compound, case, method, remark, "shortest adsorbate–surface P–Cl distance (P of the adsorbate, Cl of the surface) [angstrom]"
"Si0.5Ge0.5(100)-(2×1), with one Cl on each dimer atom", "PCl3 adsorbed, 1.22 nm² cell", r2SCAN+rVV10, one random arrangement of the alloy, 3.46